| Crystal | Case | Theory | Remark | Result |
|---|---|---|---|---|
| α-cristobalite SiO2(101) with 4.9 Q³ silanols/nm² | Al atom (in C3H8AlO2; bonded to 2 O, and to 2 O of the surface) of the adsorbed product of the step O-AlMe(OiPr)* + H2O → O-Al(OH)(OiPr)* + CH4 (earlier: AlMe2(OiPr) monomer binds at O-H and loses Me as CH4), coverage 0.61 × 10¹⁴ cm⁻² | r2SCAN ΔSCF on r2SCAN+rVV10 geometries | its lab check passed, but had no case like this; its calibration, in a metal, may not carry over; the product may have lower forms | core-level Al 2p3/2 binding energy (from the vacuum level of the adsorbate-free surface, calibrated to one measured line) 79.91 eV |
| bare α-Al2O3(0001) | surface Al atom (bonded to 3 O, and to F of the adsorbate; 0.3 Å above the adsorbate-free surface's top heavy atom) beside intact adsorbed SiF4, coverage 0.73 per nm² | PBEsol ΔSCF on r2SCAN+rVV10 geometries | its lab check passed, but had no case like this; partly dissociated, with a bond stretched by over 18%; its calibration, in a metal, may not carry over; a bond of the surface opens | core-level Al 2p3/2 binding energy (from the vacuum level of the adsorbate-free surface, calibrated to one measured line) 78.89 eV |
| NiAl(110) (clean surface) | surface Al atom (bonded to 6 Ni and 2 Al, and to N of the adsorbate; 0.3 Å above the adsorbate-free surface's top heavy atom; one of 2 alike) beside intact adsorbed SiMe2(NMe2)2, coverage 1.08 × 10¹⁴ cm⁻² | RPBE ΔSCF on r2SCAN+rVV10 geometries | its lab check passed, but had no case like this; its calibration, in a metal, may not carry over | core-level Al 2p3/2 binding energy (from the Fermi level, calibrated to one measured line) 72.74 eV |
| AlN(0001), with three F for every four top Al atoms | surface Al atom (bonded to 3 N, and to Cl of the adsorbate; 1.8 Å below the adsorbate-free surface's top heavy atom) beside reacted SiCl4 (split into Cl3Si (on F) and Cl (on Al)), coverage 1.00 per nm² | HSE06 ΔSCF on r2SCAN+rVV10 geometries | its lab check passed, but had no case like this; the slab has an unscreened polarization field; the slab's own field lowers the top's lines by roughly 0.55 eV against the substrate's; its calibration, in a metal, may not carry over; other products may be lower | core-level Al 2p3/2 binding energy (from the vacuum level of the adsorbate-free surface, calibrated to one measured line) 80.65 eV |